r2SCAN+rVV10 predicts that Rb2SnBi2 [Ibam] has a calculated Kane parameter Ep for the transition across the lowest direct bandgap of 0.19 eV and a calculated absorption onset relative to the band gap of 0.20 eV. DFT-r2SCAN gives orthorhombic LiSbO3 (lithium antimonate) [Pnna] a lattice contribution to the thermal conductivity at 300 K (directional average, single isotope per element, r2SCAN + BTE) of 5.16 W/(m·K) and a four-phonon scattering rate of heat-carrying phonons normalized to their total rate at 300 K (Boltzmann equation, r2SCAN functional) of 14 %. AMSET without the carriers' screening of phonons (r2SCAN's bands fitted to HSE06's, with spin-orbit coupling) gives cubic Lu4C3 [I-43d] (temperature: 600, bands: hse06, carriers: electrons, doping: 19) an AMSET-calculated n-type mobility at 600 K along the axis with the second-highest mobility of 30 cm²/Vs, a fraction of electron scattering due to polar phonons in the pure crystal at 600 K of 92 %, an intrinsic electron–polar-phonon scattering rate at 600 K of 119.1 per ps, a σ (AMSET, ne = 10¹⁹ cm⁻³, T = 600 K) of 46 S/cm and a S (AMSET, ne = 10¹⁹ cm⁻³, T = 600 K) of -340 μV K⁻¹. r2SCAN+rVV10, from the optical spectrum gives TaSiTe [P4/nmm] a ħω_p (Drude) of 3.42 eV. DFT-PBEsol predicts that monoclinic MgNa2SiS4 [Pc] has a formation enthalpy of -1.11 eV/atom. r2SCAN, averaged at 300 K gives orthorhombic ScSI [Pmmn] a direction-averaged hole mass of 0.48 m₀. the Wannier-Mott model (on r2SCAN's masses and permittivity) gives tetragonal ordered Ge0.5Si0.5S2 [I-4] an exciton binding energy in the hydrogenic Wannier model of 0.384 eV and an effective Bohr radius of the Mott-Wannier exciton of 3.6 Å. r2SCAN+rVV10 with independent particles and HSE06's gap gives monoclinic LiPS4 [C2/m] (gap: HSE06, wavelength: 589, thickness: 500) a high-frequency dielectric constant ε∞ in the independent-particle approximation of 4.53. DFT-r2SCAN gives orthorhombic Hg2Fr [Imma] a total magnetic moment per atom of 0.00 Bohr magnetons per atom. r2SCAN+rVV10 gives orthorhombic ZrK2Te3 [Cmc21] a calculated bandgap energy of 1.13 eV. DFT-r2SCAN predicts that orthorhombic SrHgS4C4N4 [I222] has an average volume per atom of 21.9 Å^3/atom. DFT-HSE06 predicts that O3-ScNaO2 [R-3m] has a calculated Eg (direct) of 6.57 eV, a D_calc of 3.55 g/cm3 and an E_hull (compound itself excluded from the hull) of -186 meV per atom.